Formula & Space group & Method & Remark & net magnetic moment μ [μB per atom] \\
\hline
Al$_{16}$InCu$_8$Ag$_7$S$_{32}$ & Cm & r2SCANh & - & 0.0 \\
Ga$_3$O$_7$P & R3m & DFT (r2SCAN) & - & 0.0 \\
Sc5Te4Se4 & C2/m & r2SCAN+rVV10 & - & 0.0 \\
Nb$_3$HfS$_2$ & P4mm & r2SCAN+rVV10 & - & 0.0 \\
ZrI$_2$ & P6$_3$/mmc & rev-vdW-DF2 & - & 0.0 \\
Zn3Be13O16 & I-43m & DFT (r2SCAN) & - & 0.0 \\
AlCuSi$_2$P$_4$ & I-4 & HSE06+D3 & - & 0.0 \\
In$_2$LiAsTeSe & P-4m2 & r2SCAN+rVV10 & - & 0.0 \\
ThN$_2$ & C2/c & DFT (r2SCAN) & - & 0.0 \\
CrZr15O6N18 & R3 & DFT (r2SCAN) & - & 0.0 \\
OsHf$_6$Te$_2$ & P-62m & DFT (PBEsol) & - & 0.0 \\
Ho$_2$PrLaSb$_2$Se$_2$ & I4/mmm & DFT (r2SCAN) & 4f moments left out & 0.0 \\
Pb$_3$Mg$_3$Lu$_2$ & P6$_3$/mcm & DFT (r2SCAN) & - & 0.0 \\
Co$_8$Y$_7$O$_{24}$ & Cm & DFT (r2SCAN) & - & 0.0 \\
RhZn$_2$KSe$_4$ & P-3m1 & hybrid DFT (HSE06) & - & 0.0 \\
Ag$_2$Ca$_5$Sb & I4/mcm & r2SCAN+rVV10 & - & 0.1 \\
HfAg$_2$TeO$_6$ & P-31c & DFT (r2SCAN) & - & 0.0 \\
V$_9$Ni$_4$O$_{27}$ & P1 & r2SCAN+U & the magnetic order is undecided & 0.2 \\
Ir$_5$Cs$_2$O$_{10}$ & P-1 & DFT (r2SCAN) & - & 0.0 \\
Cs27Ga11Te10 & P3 & DFT (r2SCAN) & - & 0.0 \\
Co8Ge & C2/m & DFT (r2SCAN) & - & 1.6 \\
TiHf$_2$C$_2$ & C2/m & DFT (r2SCAN) & - & 0.0 \\
Nb$_7$IrBa$_8$K$_8$S$_{32}$ & Pm & DFT (r2SCAN) & - & 0.0 \\
Ta$_5$Tm$_6$C$_{11}$ & R-3m & DFT (r2SCAN) & 4f moments left out & 0.0 \\